Crystal & Case & Theory & Remark & Distance from the attacked In to the leaving O [Å] & Distance from the attacked In to the molecule's N [Å] & Distance from the molecule's N to the transferred H [Å] & Distance from the leaving O to the transferred H [Å] \\
\hline
In$_{2}$O$_{3}$ (amorphous) & reaction In-O + NH3 → In-NH2 + H-O of one molecule with one In-O bond, at one 2.1 Å bond picked for a low transition state, with the attacked In bonded to 5 O, and the leaving O to 4 In at angles of 109°, 122° and 123° to the bond, with the molecule beside it, before it reacts & r2SCAN+rVV10 & a learned potential made the glass; other bonds change too & 2.21 & 2.86 & 1.04 & 1.54 \\